When a Cl atom (in Cl3Mo; bonded to Mo; accepting an H bond from O; one of 3 alike) of the adsorbed product of the step O-H* + O-MoCl4* → (O)2MoCl3* + HCl (earlier: MoCl5 binds at O-H and loses Cl as HCl) on a-SiO2 functionalized with OH at 4.1 groups/nm² (coverage 0.69 per nm²) is calculated with PBEsol ΔSCF on r²SCAN+rVV10 geometries (remark: not checked against measurements; one small patch, and a learned potential made the glass; the surface is metastable, as it has a lower form; the product may have lower forms), the ΔBE(Cl 2p3/2) vs. Cl bonded to H in HCl(g) is -2.51 eV.
We ran r²SCAN on r²SCAN+rVV10 geometries on an N atom (bonded to 2 C and Sn, and to Hf of the surface; one of 2 alike) of intact adsorbed Sn(NMe2)4 on bare monoclinic HfO2(-111) (coverage 0.76 per nm²) and found that its Bader atomic charge q(N) in the electronic ground state is -1.28 e, its q_Bader(N) with the core hole (hole charge included) is -1.21 e, its Bader electrons gained by the adsorbate upon core-hole creation (overestimates the charge transfer) is 0.22 and its full span of initial-state N 1s XPS shifts within the set of like atoms (highest − lowest) is 0.34 eV.